Sn4ZnSe5 [I4/mmm, no. 139] was studied in r2SCAN, where its heat of formation equals -0.41 eV per atom.
Within r2SCAN, CrFeAs2 [P-3m1, no. 164] (remark: doubtful: it includes the strain energy of another functional's geometry) is found to have a heat of formation of -0.15 eV per atom.
MgAl3B8 [C2/m] was studied in PBEsol, where its heat of formation equals -0.12 eV per atom.
Within PBEsol, VNbC2 [Fd-3m, no. 227] is found to have a heat of formation of -0.54 eV per atom.
Within SCAN, SrBaTi2O6 [Fm-3m] (remark: doubtful: it includes the strain energy of another functional's geometry) is found to have a heat of formation of -3.51 eV per atom.
Within PBE+U, LiLuCr2O6 [Pmn2_1, no. 31] is found to have a heat of formation of -2.57 eV per atom.
RuNi3Si8 [Cmmm, no. 65] was studied in PET-OMat-S (machine-learned potential), where its heat of formation equals -0.35 eV per atom.
Li2TaNbO6 [R3, no. 146] was studied in r2SCAN+rVV10 (remark: doubtful: it includes the strain energy of another functional's geometry), where its heat of formation equals -2.95 eV per atom.
PbZrO3 [P4mm] was studied in SevenNet-0 (machine-learned potential), where its heat of formation equals -2.46 eV per atom.
K2LiOs2O6 [R-3, no. 148] was studied in LDA (remark: doubtful: it includes the strain energy of another functional's geometry), where its heat of formation equals -1.54 eV per atom.
Within PBEsol+D3(BJ), CuGaTe2 [I41/amd] (remark: doubtful: it includes the strain energy of another functional's geometry) is found to have a heat of formation of -0.10 eV per atom. Measurements on CuGaTe2 (I-42d) find a formation enthalpy of -168.2 kJ/mol.
tungsten trisulfide [Pm-3m, no. 221] was studied in optB88-vdW (remark: doubtful: it includes the strain energy of another functional's geometry), where its heat of formation equals -0.15 eV per atom.
Within PBEsol, KSnSb [P6_3mc, no. 186] is found to have a heat of formation of -0.33 eV per atom.
Within PBE, CoCu [P-6m2, no. 187] is found to have a heat of formation of 0.15 eV per atom.
Ca3CSe [Pm-3m, no. 221] was studied in PBEsol, where its heat of formation equals -0.57 eV per atom.
Within PBE, BaHfS3 [P3m1] is found to have a heat of formation of -1.62 eV per atom.